Simulation summary

a (10-10)-oriented Al3ZnSc3Si2 surface (P-62m) (5.8 Å film) was studied in r²SCAN (remark: doubtful), where its work function φ equals 3.3 eV. A (101) film of Pt4Au (about 10 Å thick ({531} on the underlying cubic axes)) was studied in rev-vdW-DF2, where its work function φ equals 5.5 eV. Within LDA, the (10-10) surface of Y3CuAl3Ge2 (P-62m) (12.0 Å film) is found to have a work function φ of 3.2 eV. a (10-10)-oriented InNi3Mg2 surface (P6_3/mmc) (8.8 Å film) was studied in HSE12s, where its work function φ equals 3.8 eV. Within PBEsol+SOC, a (0001)-oriented Cu3Au2 surface (R-3m) (14.3 Å film) is found to have a work function φ of 4.7 eV. a (110)-oriented TaO2 surface (I4_1/a) (3.4 Å film) was studied in SG4, where its work function φ equals 5.2 eV. Within r²SCAN, the (110) surface of Hf3TaMn4 (P4/mmm) (8.7 Å film) (remark: doubtful) is found to have a work function φ of 4.4 eV. Within HISS, a (110)-oriented PdRu4Si5 surface (P4/mmm) (6.2 Å film) is found to have a work function φ of 5.0 eV. a (11-20)-oriented Ta4CN3 surface (P-6m2) (4.4 Å film) was studied in vdW-DF2, where its work function φ equals 4.6 eV. Within GGA-PBEsol, the (110) surface of FeCo3Ga2 (P4/mmm) (4.0 Å film) is found to have a work function φ of 4.8 eV. Within HISS+SOC, a (100)-oriented Zn2BaSi2 surface (I4/mmm) (4.4 Å film) is found to have a work function φ of 2.9 eV. Within r²SCAN+rVV10, a (100)-oriented Zr2BN surface (Cmcm) (8.3 Å film) is found to have a work function φ of 3.7 eV.